Computed values

At the PET-OMAD-S (machine-learned potential) level, SnSTe (F4̄3m) (remark: without LO-TO splitting) shows a top zone-centre optical mode of 294 cm-1.
At the hybrid DFT (HSE06) level, VInF3 (Pm-3m) (-3% biaxial strain in the (111) plane, other dimensions held) shows a mean nearest-neighbor separation of 2.227 Å, a smallest first-neighbour distance of fluorine of 2.062 Å and a longest F bond length in the first coordination shell of 2.062 Å.
According to SCAN+rVV10, BeSe₂ (C2/m) has a formation energy per atom of -0.26 eV/atom.
According to DFT (r2SCAN), AlB₂PAs₂ (Imm2) has a minimum optical phonon frequency ω_min at the Γ point (imaginary modes negative) of 158.4 cm-1, a directionally averaged lattice thermal conductivity κL at 300 K of 102.1 W/(m·K) and a mean phonon thermal conductivity κph at 300 K, excluding phonon-isotope scattering of 103.1 W/(m·K).